Computed values

[scalar-relativistic ωB97M-V] isolated Be⁰–Al⁰ atom pair, lowest state found, impact parameter b = 0, vs. E_cm (remark: not checked against measurements): distance of closest approach at 1000 eV = 0.2298 Å, distance of closest approach at 3000 eV = 0.1223 Å
[HSE06-D3(BJ)//r2SCAN+rVV10] GaF3(01-12) at its fivefold site, reaction Ga* + 3 F* + SiI4(g) → Ga vacancy + GaF2I(g) + SiFI3(g) at a top Ga atom (originally bonded to 5 F), 2.01 nm² cell (remark: r2SCAN+rVV10 missed its lab check on which materials etch): overall reaction energy per atom removed = 3.14 eV
[RPBE//r2SCAN+rVV10] silanol-terminated α-cristobalite SiO2(101) (4.9 single silanols/nm²) with 3.7 OH/nm² replaced by F, reaction OH(surface) + HF(g) → F(surface) + H2O(g), 1.63 nm² supercell (remark: not checked against measurements): average reaction energy from zero to this coverage = -0.41 eV, avg. reaction energy, initial coverage 2.5 nm⁻², final coverage as stated = -0.39 eV
[r2SCAN+rVV10] Ru(0001)-(1×1)-H with H in all fcc hollows, surface Ru atom (bonded to 3 H and 9 Ru, and to N of the adsorbate; 0.1 Å above the adsorbate-free surface's top heavy atom) beside intact adsorbed N2H4, surface coverage 0.99 nm⁻²: shortest Ru-H bond distance = 1.94 Å, Ru-H bond length (max) = 2.01 Å, shortest Ru-Ru bond distance = 2.69 Å, max. Ru-Ru bond distance = 2.72 Å, r(Ru_surf–N_ads) = 2.34 Å